{"compound": "Na2LiAg2AuC6", "space_group": "C2, no. 5", "method": "DFT (PBEsol)", "⟨ε∞⟩": 4.088, "zero-frequency electronic refractive index (directional average)": 2.022}
{"compound": "gold indium sulfide AuInS2", "space_group": "R-3m, no. 166", "method": "DFT (PBEsol)", "remark": "doubtful", "total (electronic + ionic) dielectric constant": 11.8}
{"compound": "ordered MgS0.5Se0.5", "space_group": "P-4m2, no. 115", "method": "DFT (PBEsol)", "computed lowest direct band-gap energy E_dir [eV]": 2.703}
{"compound": "Li6SbAs", "space_group": "P4/mmm", "system": "1 + 1 superlattice", "method": "DFT (r2SCAN)", "mh* (harmonic average over directions) [m_e]": 0.328}
{"compound": "strontium zinc fluoride SrZn2F6", "space_group": "P-31m, no. 162", "method": "G0W0+BSE", "lowest direct exciton binding energy [eV]": 1.862, "lowest bright exciton energy [eV]": 7.444, "refractive index n at 589 nm with electron-hole interaction": 1.476}
{"compound": "Sn6S2SeTe3", "space_group": "C2/m, no. 12", "method": "DFT (r2SCAN)", "volume per atom [A^3/atom]": 28.7}
{"compound": "LaCu2Ge2", "space_group": "I4/mmm", "method": "DFT (r2SCAN)", "calculated density [g cm⁻³]": 7.554, "mean NN distance [angstrom]": 2.617, "cell parameter a [angstrom]": 4.218, "c-axis lattice parameter [angstrom]": 10.16, "average nearest-neighbor distance at the 4-coordinate Cu site [angstrom]": 2.461, "experimental value": "a = 4.265, c = 10.17 Å (CeAl2Ga2 type)"}
{"compound": "Pd-Fe-Ag compound Pd3FeAg2", "space_group": "P4/mmm, no. 123", "method": "DFT (LDA)", "mean density of states in a window of roughly ±0.4 eV centred on EF [states/eV per atom]": 0.664, "spin polarization around the Fermi energy [%]": -48.87, "maximum spin magnetic moment on a single atom [Bohr magnetons]": 3.079}
{"compound": "Nb-V-Cr compound Nb3V2Cr", "space_group": "Cmmm, no. 65", "system": "(001) biaxial strain, ε = +2.4%", "method": "DFT (PBEsol)", "remark": "without LO-TO splitting", "highest optical phonon frequency at Γ [cm^-1]": 262}
{"compound": "lithium cadmium gallium telluride LiCd2GaTe4", "space_group": "I-42m, no. 121", "method": "SCAN+rVV10", "volume per atom [A^3/atom]": 32.0}
{"compound": "ZrAl2 (zirconium dialuminide)", "space_group": "P6/mmm, no. 191", "method": "SCAN", "mean density of states in a window of roughly ±0.2 eV centred on EF [states/eV per atom]": 0.368, "mean carrier speed at the Fermi energy [10⁵ m/s]": 6.631}
{"compound": "Ag-Pt-Zn-Ga compound AgPt2Zn2Ga2", "space_group": "R-3m, no. 166", "method": "HSE12s", "computed VBM–CBM gap [eV]": 0.00}
{"compound": "C40 chromium disilicide", "system": "15 GPa", "method": "hybrid DFT (HSE06)", "computed lowest direct band-gap energy E_dir [eV]": 1.544, "experimental value": "CrSi2 (P6222) at ambient pressure: smallest direct gap 0.67 eV (optical absorption)"}
{"compound": "InB3As2Sb2", "space_group": "P-4m2", "system": "on the lattice of InB3P2Sb2", "method": "DFT (r2SCAN)", "remark": "doubtful: the gap is so narrow that the bands may be crossed or inverted", "computed lowest direct band-gap energy E_dir [eV]": 0.101}
{"compound": "ordered LaZn0.5Cd1.5", "space_group": "P-6m2, no. 187", "method": "hybrid DFT (HSE06)", "mean density of states in a window of roughly ±0.4 eV centred on EF [states/eV per atom]": 0.677, "VRH shear modulus G [GPa]": 24.35, "Young's modulus (Voigt–Reuss–Hill average) [GPa]": 62.16, "maximum zone-centre phonon frequency ω_max of the modelled cell [cm^-1]": 144.3, "formation energy referenced to the P6/mmm phases of LaCd2 and LaZn2 [meV atom⁻¹]": 15.42, "isotropic Poisson ratio (VRH)": 0.276}
{"compound": "B6SbP5", "space_group": "P31m, no. 157", "method": "DFT (PBEsol)", "estimated Vickers hardness (empirical correlation) [GPa]": 22.02, "vL (polycrystal) [km/s]": 9.610, "transverse acoustic velocity vT in polycrystalline form [km/s]": 6.191, "θD from the mean sound velocity [K]": 873.7}